Calculated properties

OH-terminated α-cristobalite SiO2(101) with 4.9 single Si-OH groups per nm², band of the Si-O stretch of OH bonded to Si (mixed with the bend of OH bonded to Si; motion of the slab's own bonds; 3 modes per cell) at the reacting site before the step Hf-O-H* + HfCl4 → Hf-O-HfCl3* + HCl (earlier: HfCl4 binds at O-H and loses Cl as HCl, then H2O replaces the grafted group's Cl with OH, releasing HCl (three times)), A_cell = 1.6 nm² by r2SCAN+rVV10 -> average bond length for the stretching mode 1.619 Å, Cartesian IFC between the bonded atoms in the bond direction 27.6 eV/Å², band composition (share of the assigned motion) 59 %
β-Si3N4(0001) with 6.0 NH2 and 6.0 NH per nm², band of the N-H stretch of weakly hydrogen-bonded NH bonded to two Si (one mode per cell) at the reacting site before the step N-H* + SiMe3Cl → N-SiMe2Cl* + CH4, 1.5 nm² cell by HSE06-D3(BJ) -> average bond length for the stretching mode 1.018 Å
hydroxylated (001) face of monoclinic-phase HfO2 with bridge-bonded OH at an areal density of 7.6 nm⁻², band of the antisymmetric Hf-O stretch of O bonded to three Hf (mixed with the bend of OH bonded to three Hf; skeletal bend at Hf bonded to three Cl and three O; the 2nd highest in wavenumber of 3 such; one mode per cell) at the reacting site after the step O-H* + HfCl4 → O-HfCl3* + HCl, A_cell = 1.1 nm² by rev-vdW-DF2 (remark: the product may have lower forms) -> average bond length for the stretching mode 2.048 Å
otherwise H-covered Si(001)-2×1, band of the Ge-Si stretch of SiH3 bonded to Ge (2 modes per cell) at the reacting site after the step Si2H6(g) → SiH3* + SiH3* (at neighbouring atoms of two dimers in one row (bare Ge and bare Ge)), 2.4 nm² cell by rev-vdW-DF2 (remark: the product may have lower forms) -> average bond length for the stretching mode 2.393 Å
Ru(0001) (clean), band of the Mo-O stretch of O bonded to Mo and Ru (one mode per cell) at the reacting site after the step MoOCl4 → MoOCl3* + Cl*, A_cell = 1.0 nm² by PBEsol (remark: the product may have lower forms) -> average bond length for the stretching mode 1.784 Å
AlN(0001) with Al on-top site coverages θ(OH) = 0.75 and θ(H2O) = 0.25, band of the Al-O stretch of OH bonded to Al (mixed with the motion of the slab's own bonds; 8 modes per cell), A_cell = 1.0 nm² by PBEsol (remark: the slab has an unscreened polarization field) -> average bond length for the stretching mode 1.777 Å
hydroxylated (0001) surface of α-Al2O3 at a bridging OH coverage of 15.3 nm⁻², band of the antisymmetric Mo-O stretch of O bonded to two Al and Mo (mixed with the bend of OH bonded to two Al; skeletal bend at Al bonded to six O; one mode per cell) at the reacting site after the step O-H* + O-MoF5* → (O)2MoF4* + HF (earlier: MoF6 binds at O-H and loses F as HF), A_cell = 1.4 nm² by PBEsol (remark: the product may have lower forms) -> average bond length for the stretching mode 1.849 Å
clean Si0.25Ge0.75(001)-2×1, band of the Si-H stretch of SiH bonded to two Ge and Si (one mode per cell) at the reacting site after the step SiH2Cl2(g) → SiHCl2* + H* (at the two atoms of one dimer (bare Si and bare Si)), A_cell = 2.5 nm² by r2SCAN+rVV10 (remark: the product may have lower forms) -> average bond length for the stretching mode 1.492 Å, Cartesian IFC between the bonded atoms in the bond direction 16.2 eV/Å²
H-saturated Ge(100)-2×1 (two H per dimer, one on each Ge), band of the antisymmetric N-C stretch of CH3 bonded to N (mixed with the skeletal bend at Hf bonded to Ge and three N; rock of CH3 bonded to N; 3 modes per cell) at the reacting site after the step Ge-H* + Hf(NMe2)4 → Ge-Hf(NMe2)3* + HNMe2, A_cell = 1.3 nm² by r2SCAN+rVV10 (remark: the product may have lower forms) -> average bond length for the stretching mode 1.448 Å, Cartesian IFC between the bonded atoms in the bond direction 20.6 eV/Å², band composition (share of the assigned motion) 57 %